DFT results

Q: What does GGA-PBEsol give for AgLiCdSiSe4 (I-4)?
A: The calculated band gap is 1.05 eV.

Q: What does GGA-PBEsol give for a (100)-oriented surface of paramontroseite VO₂ (d_slab = 9.3 Å)?
A: The workfunction is 5.64 eV.
As measured, VO2 (P21/c) has a work function of 4.81 eV.